When a (212) slab of FeNi2Pt in No. 123 is calculated with r2SCAN, the work function Φ is 4.67 eV.

When a (0001) slab of NbP4Si2 in No. 160 is calculated with r2SCAN+rVV10, the work function Φ is 5.63 eV.

When a (02-21) slab of Ga2Pt2Zn in No. 164 is calculated with r2SCAN, the work function Φ is 4.44 eV.

When a (331) slab of Li3Pd in No. 225 is calculated with r2SCAN, the work function Φ is 3.04 eV.